According to r²SCAN, a Zn atom (bonded to 3 O; to 4 O without the defect; 3.44 Å from the defect) at interstitial H (charge -1; as H on metal; nearest metals Zn at 1.7 Å, Zn at 1.7 Å, Ga at 2.9 Å, Zn at 3.2 Å and Zn at 3.2 Å) in amorphous Ga-Zn-O with Ga:Zn = 1:5 (remark: such values missed their lab check; a learned potential made the glass; usually not the lowest form at this charge) has a C_Q (e²qQ/h) of ⁶⁷Zn of 47.4 MHz and an electric-field-gradient (EFG) asymmetry η of 0.21.